r2SCAN+rVV10 gives chromium bismuth arsenide (CrBi₃As) (space group #1) a D_calc of 8.98 g/cc, an energy relative to the most stable decomposition products of 61 meV per atom, an E_coh of 2.99 eV/atom and a DOS at the Fermi level of 0.19 per eV per atom.

r2SCAN meta-GGA gives barium copper oxide (Ba₃Cu₂O₅) (space group #59) a D_calc of 6.13 g/cc, an energy relative to the most stable decomposition products of 2 meV per atom and an E_coh of 4.87 eV/atom.

r2SCAN meta-GGA gives platinum germanide (Pt₄Ge) (space group #63) a D_calc of 18.09 g/cc, an energy relative to the most stable decomposition products of 162 meV per atom, an E_coh of 5.41 eV/atom and a DOS at the Fermi level of 0.54 per eV per atom.

r2SCAN+rVV10 predicts that Mg₃SiPN₅ (space group #33) has a D_calc of 3.14 g/cc, an energy relative to the most stable decomposition products of 6 meV per atom and an E_coh of 5.05 eV/atom.

r2SCAN+rVV10 gives Cu2Ni3S4 (space group P-3m1) a D_calc of 5.69 g/cc, an energy relative to the most stable decomposition products of 72 meV per atom and an E_coh of 4.26 eV/atom.

r2SCAN+U predicts that indium aluminum titanium oxide (InAl₂TiO₆) (space group #1) has a D_calc of 5.23 g/cc and an energy relative to the most stable decomposition products of 108 meV per atom.

r2SCAN meta-GGA gives lanthanum nickel oxide (La₃NiO₄) (space group #166) a D_calc of 6.64 g/cc, an energy relative to the most stable decomposition products of 56 meV per atom and an E_coh of 6.53 eV/atom.

r2SCAN meta-GGA gives calcium tantalum oxide (Ca₂TaO₄) (space group #58) (no spin) a D_calc of 6.10 g/cc and an E_coh of 6.47 eV/atom.

r2SCAN+rVV10 gives KSb (space group P21/c) a D_calc of 3.56 g/cc, an energy relative to the most stable decomposition products of -42 meV per atom and an E_coh of 2.43 eV/atom. When it is measured, the density is 3.52 g/cm³ (X-ray).

r2SCAN+rVV10 gives titanium ruthenium oxide (Ti₂RuO₇) (space group #36) a D_calc of 4.71 g/cc, an energy relative to the most stable decomposition products of 68 meV per atom and an E_coh of 5.99 eV/atom.

r2SCAN+rVV10 gives ScPtGe₂As₅ (space group #1) a D_calc of 6.46 g/cc, an energy relative to the most stable decomposition products of 55 meV per atom, an E_coh of 4.28 eV/atom and a DOS at the Fermi level of 0.06 per eV per atom.

r2SCAN+rVV10 predicts that BaTi2Se5 (space group P-3m1) has a D_calc of 5.32 g/cc, an energy relative to the most stable decomposition products of 35 meV per atom, an E_coh of 4.76 eV/atom and a DOS at the Fermi level of 0.16 per eV per atom.

r2SCAN+rVV10 predicts that lanthanum niobium selenide (LaNbSe₄) (space group #15) has a D_calc of 5.72 g/cc, an energy relative to the most stable decomposition products of 147 meV per atom and an E_coh of 5.01 eV/atom.

r2SCAN+rVV10 gives zinc tin sulfide (ZnSnS) (space group #4) a D_calc of 4.95 g/cc, an energy relative to the most stable decomposition products of 64 meV per atom, an E_coh of 3.33 eV/atom and a DOS at the Fermi level of 0.06 per eV per atom.

r2SCAN+rVV10 gives FeTiAsSe2 (space group P21/m) a D_calc of 5.87 g/cc, an energy relative to the most stable decomposition products of 161 meV per atom, an E_coh of 4.34 eV/atom and a DOS at the Fermi level of 0.53 per eV per atom.

r2SCAN meta-GGA predicts that zirconium titanium manganese antimonide (Zr₃Ti₃MnSb₂) (space group #189) has a D_calc of 6.64 g/cc, an energy relative to the most stable decomposition products of 10 meV per atom, an E_coh of 4.91 eV/atom and a DOS at the Fermi level of 0.69 per eV per atom.